Simulation summary

At the GGA-PBE level, CeAu4Si2 [Cmmm] (remark: doubtful) shows a density of states N(E) averaged over approximately EF ± 0.2 eV of 1.241 states/eV per atom and a spin polarization near the Fermi level of 67.20 %.
At the LDA level, YAg4In [F-43m] (remark: doubtful) shows a density of states N(E) averaged over approximately EF ± 0.2 eV of 0.076 states/eV per atom.
According to LAK, K2AuMnF6 [Fm-3m] (on the lattice of K2AgMnF6) has a density of states N(E) averaged over approximately EF ± 0.2 eV of 0.131 states/eV per atom, a spin polarization near the Fermi level of 100 % and a largest on-site spin moment of 3.962 Bohr magnetons.
At the GGA-PBE level, ordered VGe0.5Sn0.5 [P3m1, No. 156] (remark: doubtful) shows a density of states N(E) averaged over approximately EF ± 0.2 eV of 0.765 states/eV per atom.
At the MS2 level, Pt3TeSe5 [P3m1, No. 156] (+1.5% biaxial strain in the (0001) plane) (remark: doubtful: the average over energy may be far from the value at the Fermi level itself, and can even change the other way) shows a density of states N(E) averaged over approximately EF ± 0.2 eV of 0.240 states/eV per atom.
According to LDA, ordered TiSi0.5Ge0.5 [P-6m2, No. 187] (+1% biaxial strain in the (11-20) plane) (remark: doubtful) has a density of states N(E) averaged over approximately EF ± 0.2 eV of 0.535 states/eV per atom.
At the GGA-PBE level, tungsten hafnium oxide (WHfO4) [Cmmm, No. 65] (on the lattice of WTiO4) shows a density of states N(E) averaged over approximately EF ± 0.2 eV of 0.546 states/eV per atom.
At the GGA-PBEsol level, Ag3AuCu2Sn2 [Amm2] shows a density of states N(E) averaged over approximately EF ± 0.2 eV of 0.270 states/eV per atom.
At the r²SCAN level, a two-dimensional (2D) nanosheet of aluminum gallium copper sulfide (AlGaCuS4) shows a density of states N(E) averaged over approximately EF ± 0.2 eV of 0.287 states/eV per atom.
According to LDA, cadmium tin phosphide [R3m, No. 160] (-0.8% uniaxial strain along [1-100]) has a density of states N(E) averaged over approximately EF ± 0.2 eV of 0.141 states/eV per atom, an E_strained − E_unstrained of 0.232 meV/atom and a uniaxial stress σ (positive in tension) of -0.393 GPa.
According to GGA-PBEsol, intermetallic ZrTiMn [Imma, No. 74] has a density of states N(E) averaged over approximately EF ± 0.2 eV of 0.941 states/eV per atom.
According to r²SCAN, a two-dimensional (2D) nanosheet of TiSSe has a density of states N(E) averaged over approximately EF ± 0.2 eV of 0.130 states/eV per atom.
According to LDA, intermetallic CoNiCu2 [P3m1, No. 156] (-2.4% biaxial strain in the (0001) plane, other dimensions held) has a density of states N(E) averaged over approximately EF ± 0.2 eV of 0.675 states/eV per atom, a spin polarization near the Fermi level of -32.65 % and a largest on-site spin moment of 1.515 Bohr magnetons.
At the GGA-PBE level, RuO2 [P42/mnm] (-3.6% biaxial strain in the (001) plane, other dimensions held) shows a density of states N(E) averaged over approximately EF ± 0.2 eV of 0.493 states/eV per atom.
At the LDA level, Ge2SbGaTe5 [P3m1, No. 156] (-0.5% biaxial strain in the (0001) plane) shows a density of states N(E) averaged over approximately EF ± 0.2 eV of 0.305 states/eV per atom, an E_strained − E_unstrained of 0.350 meV/atom and an average in-plane stress (σxx + σyy)/2 (tensile > 0) of -0.362 GPa.
According to WC, lithium lanthanum tin phosphide (LiLaSnP2) [Pmmm, No. 47] (on the lattice of LiLaPbP2) has a density of states N(E) averaged over approximately EF ± 0.2 eV of 0.303 states/eV per atom.
According to r²SCAN, ZnGeN2 [P-6m2] (remark: doubtful) has a density of states N(E) averaged over approximately EF ± 0.2 eV of 0.314 states/eV per atom.
According to r2SCAN+rVV10, indium suboxide [Pn-3m, No. 224] has a density of states N(E) averaged over approximately EF ± 0.2 eV of 0.413 states/eV per atom.
At the GGA-PBEsol level, ordered Hf0.75Zr0.25N [Cmmm, No. 65] (+1.5% biaxial strain in the (001) plane, other dimensions held) shows a density of states N(E) averaged over approximately EF ± 0.2 eV of 0.309 states/eV per atom, an E_strained − E_unstrained of 10.15 meV/atom and an average in-plane stress (σxx + σyy)/2 (tensile > 0) of 9.376 GPa.
At the AM05 level, VTaCSi [R3m] shows a density of states N(E) averaged over approximately EF ± 0.2 eV of 0.882 states/eV per atom and an avg. Fermi velocity vF of 3.510 10⁵ m/s.
According to r2SCAN+rVV10, intermetallic Mn3Ga [Pm-3n, No. 223] (remark: not the ground state; doubtful) has a density of states N(E) averaged over approximately EF ± 0.2 eV of 1.226 states/eV per atom, a spin polarization near the Fermi level of -28.14 % and a largest on-site spin moment of 2.710 Bohr magnetons. In experiments on Mn3Ga (D0_22, I4/mmm), the ordered moment is 3.29 μB (for Mn, 2b site, total magnitude, tilted 21 deg from c-axis, neutron diffraction).
According to SCAN, titanium tantalum silicide (TiTa2Si6) [C222, No. 21] has a density of states N(E) averaged over approximately EF ± 0.2 eV of 0.222 states/eV per atom.
According to GGA-PBE, intermetallic NiCuAl2 [P4/mmm, No. 123] has a density of states N(E) averaged over approximately EF ± 0.2 eV of 0.235 states/eV per atom and an avg. Fermi velocity vF of 8.847 10⁵ m/s.
According to RPBE, beta-SrSi2 [I41/amd] (-3% biaxial strain in the (110) plane) has a density of states N(E) averaged over approximately EF ± 0.2 eV of 0.314 states/eV per atom, an E_strained − E_unstrained of 17.39 meV/atom and an average in-plane stress (σxx + σyy)/2 (tensile > 0) of -4.131 GPa.
At the LDA level, intermetallic FePtNi [P3m1, No. 156] shows a density of states N(E) averaged over approximately EF ± 0.2 eV of 0.860 states/eV per atom, an avg. Fermi velocity vF of 4.023 10⁵ m/s, a spin polarization near the Fermi level of -54.69 % and a largest on-site spin moment of 2.744 Bohr magnetons.
According to GGA-PBEsol, tungsten aluminum nitride (WAlN2) [P3m1, No. 156] (-1.2% biaxial strain in the (0001) plane) has a density of states N(E) averaged over approximately EF ± 0.2 eV of 0.648 states/eV per atom, an avg. Fermi velocity vF of 2.500 10⁵ m/s, an E_strained − E_unstrained of 5.115 meV/atom and an average in-plane stress (σxx + σyy)/2 (tensile > 0) of -5.760 GPa.
According to GGA-PBE, Pd3Ru2PtSi3 [Amm2] has a density of states N(E) averaged over approximately EF ± 0.2 eV of 0.546 states/eV per atom.
At the LDA level, In2BiBr [P-6m2] (remark: doubtful) shows a density of states N(E) averaged over approximately EF ± 0.2 eV of 0.102 states/eV per atom.
At the revPBE level, Al3NAs2 [Imm2, No. 44] shows a density of states N(E) averaged over approximately EF ± 0.2 eV of 0.024 states/eV per atom.
At the BLYP level, Pd5NiGe3 [Amm2] (-2.4% biaxial strain in the (001) plane) shows a density of states N(E) averaged over approximately EF ± 0.2 eV of 0.234 states/eV per atom.
At the r²SCAN level, Mg4As2Se [P4/mmm] shows a density of states N(E) averaged over approximately EF ± 0.2 eV of 0.391 states/eV per atom.
At the GGA-PBEsol level, potassium lanthanum ruthenium oxide (KLaRu2O6) [Imm2, No. 44] shows a density of states N(E) averaged over approximately EF ± 0.2 eV of 0.583 states/eV per atom, a spin polarization near the Fermi level of -4.77 % and a largest on-site spin moment of 1.104 Bohr magnetons.